First-principles data

At the rev-vdW-DF2 level, an ordered monolayer of the phosphonic acid C10H6F17O3P (R-PO(OH)2 → RPO3H* + ½ H2, R = 1H,1H,2H,2H-perfluorodecyl) on clean Cu(111) (remark: not checked against measurements; a small difference, which magnifies errors) shows a differential reaction energy per molecule from 2.60 to 3.04 molecules/nm² (negative = favorable) of -4.2 eV and a differential reaction energy per molecule from 3.04 to 3.64 molecules/nm² (negative = favorable) of -2.5 eV.